Computed values

isolated slab with 2 metal-atom layers built from bulk P42/nmc HfO2 in the (001) orientation, indices defined for lattice constants 3.6, 3.6, 5.2 Å, nothing adsorbed, not allowed to lower its symmetry; r²SCAN+rVV10 (remark: not checked against measurements; keeps its phase only while its symmetry is held); average Bader charge on the cations of cation plane 1, counting inwards from the surface (mean of the two sides) 2.58 e
free-standing (111) slab of polar orthorhombic (Pca21) Hf0.5Zr0.5O2 with 5 cation layers, Ps along c, interleaved Hf and Zr atomic layers, double-sided H2O adsorption, 3 per side per 45 Å² cell; r²SCAN+rVV10 (remark: not checked against measurements); cation Bader charge averaged over cation layer 1 (layer 1 at the positive polar face) 2.67 e; cation Bader charge averaged over cation layer 2 (layer 1 at the positive polar face) 2.67 e; cation Bader charge averaged over cation layer 3 (layer 1 at the positive polar face) 2.67 e; cation Bader charge averaged over cation layer 4 (layer 1 at the positive polar face) 2.67 e; cation Bader charge averaged over cation layer 5 (layer 1 at the positive polar face) 2.68 e